Computed values

Q: What does r2SCAN+rVV10 give for triclinic LiBr7 (space group P-1)?
A: The average electron effective mass is 0.30 m_e.

Q: What does r²SCAN give for rhombohedral InNb3(PO4)6 (space group R3)?
A: The average electron effective mass is 6.70 m_e.

Task: estimate the r²SCAN result for tetragonal Ta4Co5As5 (space group I-4).
Answer: average electron effective mass 1.70 m_e

Task: estimate the r2SCAN+rVV10 result for monoclinic Cu2Cd3Br8 (space group C2/m).
Answer: average electron effective mass 0.28 m_e

Task: estimate the r2SCAN+U result for rhombohedral NiSi(BO3)2 (space group R-3).
Answer: average electron effective mass 7.70 m_e

Task: estimate the r2SCAN+rVV10 result for monoclinic LiPtBr4 (space group P2_1/c).
Answer: average electron effective mass 8.30 m_e

Task: estimate the r2SCAN+rVV10 result for orthorhombic Sr5Sb4 (space group Cmce).
Answer: average electron effective mass 0.86 m_e

Task: estimate the r²SCAN result for Sr2SnSe3F2 (space group Pnma).
Answer: average electron effective mass 0.73 m_e

Task: estimate the r2SCAN+rVV10 result for triclinic C17H13NOS2 (space group P-1).
Answer: average electron effective mass 3.40 m_e

Task: estimate the r²SCAN result for double perovskite Pb2MgTeO6 (space group R-3).
Answer: average electron effective mass 0.64 m_e

Q: What does r2SCAN+rVV10 give for triclinic AlSb2Se2Cl4 (space group P-1)?
A: The average electron effective mass is 1.40 m_e.

Task: estimate the r2SCAN+U result for Cs2LiCeBr6 elpasolite.
Answer: average electron effective mass 42.00 m_e

Task: estimate the r2SCAN+rVV10 result for orthorhombic CsLiLa2S4 (space group Cmcm).
Answer: average electron effective mass 0.77 m_e

Task: estimate the r²SCAN result for monoclinic Na5NpS5 (space group C2/m).
Answer: average electron effective mass 5.80 m_e

Q: What does r²SCAN give for tetragonal Li2CaPbF8 (space group I-4)?
A: The average electron effective mass is 1.30 m_e.

Task: estimate the r²SCAN result for Y2BiIrO8 (space group Cmmm).
Answer: average electron effective mass 7.00 m_e

Task: estimate the r²SCAN result for orthorhombic YCoH4 (space group Cmcm).
Answer: average electron effective mass 1.30 m_e

Q: What does r²SCAN give for Hg3GeS2F6 (space group C2/m)?
A: The average electron effective mass is 0.61 m_e.

Task: estimate the r²SCAN result for monoclinic Ba3TiNb4O15 (space group Pc).
Answer: average electron effective mass 1.40 m_e

Q: What does r2SCAN+rVV10 give for monoclinic Ba7Sb4O (space group C2/m)?
A: The average electron effective mass is 1.10 m_e.

Task: estimate the r²SCAN result for RbCd(CO3)F (space group P-6m2).
Answer: average electron effective mass 0.44 m_e

Q: What does r2SCAN+rVV10 give for monoclinic Rb2MnZr2Se6 (space group C2/m)?
A: The average electron effective mass is 1.10 m_e.

Q: What does r²SCAN give for cubic lanthanum gallate (LaGaO3) (space group Pm-3m)?
A: The average electron effective mass is 0.66 m_e.

Task: estimate the r²SCAN result for monoclinic Rb2Cu2PuS4 (space group C2/m).
Answer: average electron effective mass 17.00 m_e

Q: What does r²SCAN give for orthorhombic AgBi2InS5 (space group Cmc2_1)?
A: The average electron effective mass is 0.50 m_e.

Task: estimate the r2SCAN+rVV10 result for triclinic C15H12ClF2N3O3 (space group P-1).
Answer: average electron effective mass 8.70 m_e

Task: estimate the r²SCAN result for rhombohedral Sc3O3(AsO4) (space group R3m).
Answer: average electron effective mass 2.10 m_e

Q: What does r²SCAN give for rhombohedral Li3PdF6 (space group R-3)?
A: The average electron effective mass is 11.00 m_e.

Q: What does r²SCAN give for trigonal NaLiNb2Te4 (space group P-3m1)?
A: The average electron effective mass is 0.61 m_e.

Task: estimate the r²SCAN result for rhombohedral LuAl(BO3)2 (space group R-3).
Answer: average electron effective mass 1.50 m_e

Q: What does r²SCAN give for tetragonal NaVN2 (space group I-42d)?
A: The average electron effective mass is 1.10 m_e.

Task: estimate the r2SCAN+rVV10 result for orthorhombic BaCaMnSe3 (space group Cmcm).
Answer: average electron effective mass 0.59 m_e